Computed values

We ran r2SCAN+rVV10 on the band of the bend of OH bonded to Si (mixed with the Si-O stretch of OH bonded to Si; the lower in wavenumber of 2 such; one mode per cell) at the reacting site after the step O-Hf(C5H5)(OH)2* + H2O → O-Hf(OH)3* + CpH (earlier: HfCp(NMe2)3 binds at O-H and loses NMe2 as HNMe2, then H2O replaces the grafted group's NMe2 with OH, releasing HNMe2 (twice)) on α-cristobalite SiO$_{2}$(101) with a single-silanol density of 4.9 nm⁻² (A$_{cell}$ = 1.6 nm²) (remark: such values missed their lab check in r2SCAN+rVV10; the product may have lower forms) and found that its ν̃_harm is 987 1/cm.